[r²SCAN] cubic BN (F-43m) containing 2.7×10²¹ cm⁻³ substitutional Sn on B sites (3.12% site fraction), ordered doping, neutral -43m-symmetry centers, lattice parameters constrained to those of the undoped r2SCAN crystal (remark: not checked against measurements): mean nearest-neighbor distance of Sn = 1.881 Å, displacement of Sn from the lattice site = 0.00 Å, mean nearest-neighbor distance of the replaced atom in the undoped host = 1.563 Å